Computed values

FeNa4O5 [P-1] | r2SCAN+U | total magnetic moment per atom 0.00 μ_B/atom
BaAl2O4 [P212121] | DD-r2SCANH with spin-orbit coupling | excess of the smallest direct bandgap over the fundamental bandgap at the DD-r2SCANH level 0.13 eV
AuYO2 [R-3m] | DFT-HSE06 | theoretical band gap 3.61 eV
LiPdTl2Bi2 [F222] | DFT-PBE | total magnetic moment per atom 0.00 μ_B/atom
Ni5Fe4Ge3 [I-4m2] | DFT-r2SCAN | atomic volume 11.7 Å³/atom
Cr2Mn2NiO8 [C2/m] | DFT-r2SCAN | ΔHf -1.97 eV per atom
RuRbF6 [R-3] | r2SCAN+rVV10 | ΔHf -2.42 eV per atom
Li7CuO10 [C2/m] | DFT-PBE | total magnetic moment per atom 0.00 μ_B/atom